DFT-r2SCAN predicts that La4CoSn8 (Pmm2) has a mean atoms-in-molecules (AIM) charge on La of 1.42 e, a mean atoms-in-molecules (AIM) charge on Co of -0.45 e and a mean atoms-in-molecules (AIM) charge on Sn of -0.65 e.
r²SCAN+rVV10 predicts that La4BiTe3 (R-3m) has a mean atoms-in-molecules (AIM) charge on La of 1.51 e, a mean atoms-in-molecules (AIM) charge on Bi of -1.62 e and a mean atoms-in-molecules (AIM) charge on Te of -1.48 e.
r²SCAN+rVV10 gives Na2Y3AgSe6 (C2/m) a mean atoms-in-molecules (AIM) charge on Na of 0.86 e, a mean atoms-in-molecules (AIM) charge on Ag of 0.44 e, a mean atoms-in-molecules (AIM) charge on Y of 1.97 e and a mean atoms-in-molecules (AIM) charge on Se of -1.34 e.
DFT-r2SCAN gives ZrCuIn2 (P4/mmm) a mean atoms-in-molecules (AIM) charge on Zr of 1.27 e, a mean atoms-in-molecules (AIM) charge on Cu of -0.50 e and a mean atoms-in-molecules (AIM) charge on In of -0.38 e.
DFT-r2SCAN predicts that Ta₃Ge (P4₂/n) has a mean atoms-in-molecules (AIM) charge on Ta of 0.50 e and a mean atoms-in-molecules (AIM) charge on Ge of -1.51 e.
DFT-r2SCAN gives PdPt₅P (P4/mmm) a mean atoms-in-molecules (AIM) charge on Pd of 0.11 e, a mean atoms-in-molecules (AIM) charge on Pt of -0.11 e and a mean atoms-in-molecules (AIM) charge on P of 0.45 e.
r²SCAN+U predicts that Li₃MnCl₆ (P2₁/c) has a mean atoms-in-molecules (AIM) charge on Li of 0.92 e, a mean atoms-in-molecules (AIM) charge on Mn of 1.62 e and a mean atoms-in-molecules (AIM) charge on Cl of -0.73 e.
r²SCAN+rVV10 gives NiVSe4 (P2/m) a mean atoms-in-molecules (AIM) charge on Ni of 0.53 e, a mean atoms-in-molecules (AIM) charge on V of 1.41 e and a mean atoms-in-molecules (AIM) charge on Se of -0.48 e.
r²SCAN+rVV10 gives KPbSnCl₅ (C2/c) a mean atoms-in-molecules (AIM) charge on K of 0.88 e, a mean atoms-in-molecules (AIM) charge on Pb of 1.32 e, a mean atoms-in-molecules (AIM) charge on Sn of 1.30 e and a mean atoms-in-molecules (AIM) charge on Cl of -0.70 e.
DFT-r2SCAN predicts that BaSr₂ (Cmcm) has a mean atoms-in-molecules (AIM) charge on Ba of 0.32 e.
DFT-r2SCAN predicts that Hf2Pd3Cu2 (C2/m) has a mean atoms-in-molecules (AIM) charge on Hf of 1.67 e, a mean atoms-in-molecules (AIM) charge on Pd of -0.78 e and a mean atoms-in-molecules (AIM) charge on Cu of -0.51 e.
DFT-r2SCAN gives Ir2TiGe (I4/mmm) a mean atoms-in-molecules (AIM) charge on Ir of -0.94 e, a mean atoms-in-molecules (AIM) charge on Ti of 1.56 e and a mean atoms-in-molecules (AIM) charge on Ge of 0.33 e.